compound & case & theory & remark & result \\
\hline
alpha-cristobalite SiO$_{2}$ (101) surface carrying 4.9 × 10¹⁴ single silanols/cm² & band of the Si-O stretch of OH bonded to Si (mixed with the motion of the slab's own bonds; 2 modes per cell) at the reacting site before the step O-HfI3* + NH3 → O-HfI2(NH2)* + HI (earlier: HfI4 binds at O-H and loses I as HI), 1.6 nm² cell & rev-vdW-DF2 & - & bond length averaged over the stretching bonds 1.629 Å \\
uncovered (0001) face of ruthenium & band of the Mo-F stretch of F bonded to Mo and Ru (the higher in wavenumber of 2 such; one mode per cell) at the reacting site after the step MoF6 → MoF5* + F*, 1.0 nm² cell & rev-vdW-DF2 & the product may have lower forms & bond length averaged over the stretching bonds 1.993 Å \\
amorphous Si3N4 with 4.3 NH2 and 4.3 NH per nm² & band of the symmetric C-H stretch of CH3 bonded to N (the higher in wavenumber of 2 such; one mode per cell) at the reacting site after the step N-H* + Hf(NMe2)4 → N-Hf(NMe2)3* + HNMe2, 1.2 nm² cell & r²SCAN+rVV10 & one small patch, and a learned potential made the glass; the product may have lower forms & bond length averaged over the stretching bonds 1.099 Å; longitudinal Cartesian force constant between the bonded atoms 28.1 eV/Å² \\
amorphous InGaZnO4 with 6.9 OH per nm² & band of the O-H stretch of OH bonded to two Zn (one mode per cell) at the reacting site before the step O-H* + TiCl4 → O-TiCl3* + HCl, 1.2 nm² cell & rev-vdW-DF2 & one small patch, and a learned potential made the glass & bond length averaged over the stretching bonds 0.982 Å \\